With r2SCAN, we obtain for Hg2MgZnSe4 (space group Ama2) a cell volume per atom of 26.9 Å³/atom.
With PBEsol, we obtain for Al2W3 (space group No. 166) a N(E) within ~0.2 eV of E_F of 0.547 states/eV per atom.
Calculations on Zr3TiSb4 (space group P-6m2) (P-6m2 order with 0% unlike pairs) with mBEEF (remark: doubtful: it includes the strain energy of another functional's geometry) yield an energy relative to the ordered P3m1 structure of 0.802 meV atom⁻¹.
Calculations on YAgSe2 (space group No. 113) with r2SCAN yield a ΔH_f of -1.45 eV per atom.